Computed values

Ti4V3C2N5 (space group P-1), neutral V vacancy (next to 2 C and 4 N), 28-atom cell
functional: r²SCAN
density of electronic states g(E) within roughly 0.4 eV on either side of the Fermi level: 0.368 states/eV per atom